Calculated properties

hybrid DFT (HSE06) gives a pair made of gallium-site beryllium and gallium-site calcium in α-GaN (charge -1, spin 1/2, about C1 symmetry, nucleus: N with 1 Be at 1.79 Å and 3 Ga at 1.94 to 1.95 Å, 2.65 Å from the atom with the most spin) an isotropic ¹⁴N hyperfine coupling a of 15.5 MHz, an axial ¹⁴N hyperfine coupling b (A∥ = a + 2b) of 4.79 MHz, a quadrupole coupling eQVzz/h of ¹⁴N of -0.79 MHz, a field-gradient asymmetry η of 0.50, a net spin on the atom (in its Voronoi cell) of 0.090 electrons and a net s spin on the atom (in its PAW sphere) of 0.006 electrons.